DFT results

- Co1 Ni1 Zn1 Zr1 (#216): PBEsol average volume per atom 13.4 Å^3/atom
- Cl4 Cu1 Ga1 (#82): MACE-MPA-0 (machine-learned potential) C44 6.16 GPa, Poisson's ratio ν_H in the Hill approximation 0.219, longitudinal sound velocity v_l (polycrystalline) 2.237 km s⁻¹, v_t (polycrystal) 1.342 km s⁻¹, Debye temperature from elastic constants 143.5 K
- N1 Sn1 Y2 (#166): BEEF-vdW formation energy from the elements -1.16 eV/atom
- Cu3 V2 (#139): r2SCAN frequency of the lowest Γ-point optical mode (negative values denote imaginary frequencies) 120.0 cm^-1
- Ir1 Li1 Sb1 Sc1 (#216): PBEsol average electron effective mass 0.96 m0
- La1 N2 Ti1 (#123): r2SCAN basal-plane ρλ 45.48 10⁻¹⁶ Ω m², product of resistivity and electron mean free path along the c direction 12.23 10⁻¹⁶ Ω m²
- ordered Cd0.75Hg0.25SbAs (#160): r2SCAN frequency of the lowest Γ-point optical mode (negative values denote imaginary frequencies) 34.84 cm^-1
- Ca1 O6 Pt1 W1 (#149): PBEsol hole conductivity effective mass (directional harmonic mean) 2.134 m0, Voigt–Reuss–Hill shear modulus 43.25 GPa, VRH Young's modulus 114.3 GPa, C11 206.4 GPa, C12 109.1 GPa
- C4 F12 P2 (#2): MS0 (remark: doubtful) hole conductivity effective mass (directional harmonic mean) 3.129 m0
- Ag2 V1 (#63): MACE-MPA-0 (machine-learned potential) (remark: not the ground state) average volume per atom 17.0 Å^3/atom
- As1 Cd1 Cs1 (#129): PBEsol (remark: without LO-TO splitting) highest-frequency Γ mode without LO–TO splitting 169 cm^-1
- MgZn3Se2Te2 (Cm): LDA average volume per atom 26.1 Å^3/atom